{"formula": "amorphous In-Ga-O with In:Ga = 2:1", "case": "O atom (bonded to 1 In and 2 Ga; 3.90 Å from the defect) at an O vacancy (charge +2; the missing O was bonded to 3 In and 1 Ga; nearest metals In at 2.3 Å, Ga at 2.4 Å, In at 2.5 Å, In at 3.2 Å and Ga at 3.5 Å)", "xc": "r2SCAN meta-GGA", "remark": "not checked against measurements; a learned potential made the glass; without the cell's charged background, about 0.2 eV higher per unit of positive charge; with the core hole its sign may differ", "initial-state O 1s binding-energy shift (relative to its element's mean in the defect-free film) [eV]": 0.43, "initial-state O 1s binding-energy shift (relative to the same atom without the defect) [eV]": -0.01}
{"formula": "amorphous In-Ga-Zn oxide (In:Ga:Zn = 1:3:2)", "case": "O atom (bonded to 1 In, 1 Ga and 2 Zn; 2.87 Å from the defect) at interstitial H (charge +1; as a hydroxyl; nearest metals Ga at 2.4 Å, Zn at 2.6 Å, In at 3.0 Å, Ga at 3.1 Å and Zn at 3.3 Å)", "xc": "r2SCAN meta-GGA", "remark": "not checked against measurements; a learned potential made the glass; without the cell's charged background, about 0.2 eV higher per unit of positive charge; with the core hole its sign may differ", "initial-state O 1s binding-energy shift (relative to its element's mean in the defect-free film) [eV]": -0.34, "initial-state O 1s binding-energy shift (relative to the same atom without the defect) [eV]": -0.10}